Calculated properties

formula, system, method, remark, "r(O-Hf) in the product, atoms meant to bond [angstrom]"
F-terminated m-HfO₂(1̄11) (18.3 F nm⁻²), "ligand transfer F* + CF3COOH → CF3COO* + HF, which hands CF3COO to a top Hf atom (originally bonded to 5 F and 3 O), 1.31 nm² cell", r2SCAN+rVV10, "the ligand ends on another atom; the starting site has a lower form; the surface is metastable, as it has a lower form", 4.13